BaLaZnNbO₆ [P1], neutral O vacancy defect (site 2 of 6), pure-element reservoirs, 40-atom supercell; PBEsol; formation energy 5.17 eV
W3MoS3Se5 [P3m1], neutral S vacancy (site 3 of 3), 36-atom cell, from the pure elements; SevenNet-l3i5+D3(BJ) (machine-learned potential); formation energy 3.38 eV
Au₂Ag [Pnma], neutral Au-on-Ag antisite defect, supercell of 24 atoms, under gold-rich conditions; HSE06 (remark: doubtful: it includes the strain energy of another functional's geometry); formation energy -0.04 eV
CuRh₂Sn₂ [Pmma], neutral Sn self-interstitial, pure-element reservoirs, 30-atom supercell; HSE06 (remark: doubtful: it includes the strain energy of another functional's geometry); formation energy 0.69 eV
Y2ZnAl [Fm-3m], neutral Zn-on-Al antisite, 32-atom cell, from the pure elements; r2SCAN; formation energy 0.18 eV
EuGa₂Al₂ [I4/mmm], neutral Al vacancy defect, pure-element reservoirs, 25-atom supercell; HSE06 (remark: doubtful: it includes the strain energy of another functional's geometry); formation energy 0.79 eV
SnGeTe2 [Pm], neutral Te vacancy (site 4 of 4), 32-atom cell, from the pure elements; r2SCAN (remark: doubtful); formation energy 2.13 eV
Nb₄Pd₅ [I4/mmm], neutral Pd vacancy defect (next to 4 Nb and 8 Pd), supercell of 27 atoms, under palladium-rich conditions; PBEsol; formation energy 2.22 eV
Cu₂ZnGeS₃Te [Cm], neutral Zn vacancy defect, pure-element reservoirs, 32-atom supercell; PET-OMat-S (machine-learned potential); formation energy 1.38 eV
PtCu₅Zn₆ [Immm], neutral Cu-on-Zn antisite defect (next to 7 Cu, 1 Pt and 4 Zn), pure-element reservoirs, 36-atom supercell; r2SCAN (remark: doubtful: it relaxed to a cell whose proportions differ from the given one's by over 8%); formation energy 0.27 eV
ScRuGa [P6̄2m], neutral Ga vacancy defect (next to 6 Ru and 3 Sc), pure-element reservoirs, 27-atom supercell; r2SCAN; formation energy 3.11 eV
IrPtGe [F4̄3m], neutral Pt self-interstitial, pure-element reservoirs, 24-atom supercell; vdW-DF3-opt1; formation energy 2.19 eV
In6GaSb7 [P1], neutral Sb-on-In antisite (site 6 of 6), 28-atom cell, from the pure elements; HSE06 (remark: doubtful: it includes the strain energy of another functional's geometry); formation energy 1.88 eV
ZrTaS₂Te₂ [P3m1], neutral Ta-on-Zr antisite defect, pure-element reservoirs, 24-atom supercell; optB88-vdW (remark: doubtful: it includes the strain energy of another functional's geometry); formation energy 1.66 eV
Hf₄ZrCN₄ [I4mm], neutral C vacancy defect, pure-element reservoirs, 50-atom supercell; PET-MAD-S 1.6 (machine-learned potential); formation energy 2.03 eV
C15b MgYNi₄, neutral Ni-on-Y antisite defect, pure-element reservoirs, 24-atom supercell; PET-OMat-S (machine-learned potential); formation energy 2.56 eV